Calculated properties

crystal  theory  work of separation [J/m²]  shortest distance across [Å]  contact potential [eV]
rutile-type RuO₂(110)/hexagonal TaSi₂(101̄0)  r2SCAN+rVV10  3.77  1.67  1.68